Simulation summary

| Crystal | Space group | System | Method | Remark | A_iso(²⁹Si) [MHz] | Anisotropic ²⁹Si hyperfine constant b (A∥ = a + 2b) [MHz] |
|---|---|---|---|---|---|---|
| alpha-quartz SiO2 | P3221 | Ge on Si's site next to interstitial O, charge +1, spin 1/2, about C1 symmetry, nucleus: Si with 4 O at 1.60 to 1.63 Å, 4.71 Å from the atom with the most spin | r²SCAN on HSE06 geometries | the isotropic part lacks core polarization | -0.34 | -0.30 |